Simulation summary

- RbSb2 (space group C2/m), (110) surface, 15.9 Å film: mBEEF (remark: doubtful: it includes the strain energy of another functional's geometry) specific surface energy 0.49 J/m2
- Mg4AgIn5(110) surface (space group P4/mmm), 9.1 Å thick: PBEsol specific surface energy 0.69 J/m2
- Ca2BiSb(11-20) surface (space group R3m), 9.8 Å thick: HSE06 (remark: doubtful: it includes the strain energy of another functional's geometry) specific surface energy 0.68 J/m2
- K2TlBr3 (space group Immm), (100) surface, 9.3 Å film: SCAN+rVV10 (remark: doubtful: it includes the strain energy of another functional's geometry) specific surface energy 0.27 J/m2
- La2AuCu(110) surface (space group Pmn21), 7.9 Å thick: r²SCAN specific surface energy 0.97 J/m2
- ScNbRuRh (space group F-43m), (110) surface, 8.9 Å film: HSE06 (remark: doubtful: it includes the strain energy of another functional's geometry) specific surface energy 1.74 J/m2
- V3B2(100) surface (space group P4/mbm), 11.4 Å thick: PBEsol specific surface energy 4.32 J/m2
- VMoRu(100) surface (space group P4/nmm), 4.5 Å thick: PET-OMat-S (machine-learned potential) specific surface energy 2.93 J/m2
- HgF2 (mercuric fluoride) (space group Fm-3m), (110) surface plane, 15.7 Å thick: BEEF-vdW (remark: doubtful: it includes the strain energy of another functional's geometry) specific surface energy 0.40 J/m2
- PdNiCu4(110) surface (space group P4/mmm), 9.4 Å thick: PET-OMat-S (machine-learned potential) specific surface energy 1.65 J/m2
- V8Au (space group I4/mmm), (110) surface, 6.3 Å film: PET-OMAD-S (machine-learned potential) specific surface energy 2.95 J/m2
- FeRhAl2(110) surface (space group P4/mmm), 6.2 Å thick: BEEF-vdW (remark: doubtful: it includes the strain energy of another functional's geometry) specific surface energy 2.13 J/m2
- Pb2SnSeTe2(11-20) surface (space group P3m1), 8.9 Å thick: HISS+SOC (remark: doubtful: it includes the strain energy of another functional's geometry) specific surface energy 0.16 J/m2
- Cu2InSeS2 (space group Cc), (010) surface, 5.8 Å film: PBEsol specific surface energy 0.58 J/m2
- InCrO2(11-20) surface (space group R-3m), 4.5 Å thick: r²SCAN specific surface energy 1.77 J/m2
- Y5PtAu4(110) surface (space group P4/mmm), 10.0 Å thick: HSE06 (remark: doubtful: it includes the strain energy of another functional's geometry) specific surface energy 1.05 J/m2
- LaIrZn (space group Pnma), (001) surface, 12.3 Å film: HSE03 (remark: doubtful: it includes the strain energy of another functional's geometry) specific surface energy 1.15 J/m2
- FeCoSi(010) surface (space group Pnma), 3.7 Å thick: PBEsol specific surface energy 2.31 J/m2
- SmNi2B2C (space group I4/mmm), (100) surface, 5.4 Å film: PBEsol specific surface energy 2.12 J/m2
- BaLaS2F(100) surface (space group P4/nmm), 4.2 Å thick: r²SCAN+SOC specific surface energy 0.59 J/m2
- MgSc5Ni4(110) surface (space group P4/mmm), 8.9 Å thick: r²SCAN specific surface energy 1.32 J/m2
- NbW4Mo(11-20) surface (space group P3m1), 4.5 Å thick: PBEsol specific surface energy 3.26 J/m2
- SrCa4Au2(100) surface (space group P21/m), 7.6 Å thick: r²SCAN specific surface energy 0.60 J/m2
- Zr2TiGeO8 (space group Imm2), (010) surface, 9.9 Å film: SevenNet-0 (machine-learned potential) specific surface energy 0.65 J/m2
- CaAlSi(110) surface (space group I41md), 13.4 Å thick: PBEsol specific surface energy 0.98 J/m2
- YIrO4(001) surface (space group P21/c), 3.6 Å thick: SCAN+rVV10 (remark: doubtful: it includes the strain energy of another functional's geometry) specific surface energy 1.32 J/m2
- LiTaRuSi(110) surface (space group F-43m), 10.6 Å thick: r²SCAN+SOC specific surface energy 2.29 J/m2
- CsC2N5(001) surface (space group C2/c), 6.0 Å thick: LDA (remark: doubtful: it includes the strain energy of another functional's geometry) specific surface energy 0.16 J/m2
- Hf2Sn(001) surface (space group I4/mmm), 9.6 Å thick: PET-OMAD-S (machine-learned potential) specific surface energy 2.44 J/m2
- NaAgIn2Te4(100) surface (space group I-42m), 6.4 Å thick: r²SCAN specific surface energy 0.51 J/m2
- Cu3InSe4(100) surface (space group I-42m), 11.2 Å thick: SevenNet-0 (machine-learned potential) specific surface energy 0.53 J/m2
- TlHF2 (space group I4/mcm), (100) surface, 8.8 Å film: r²SCAN specific surface energy 0.18 J/m2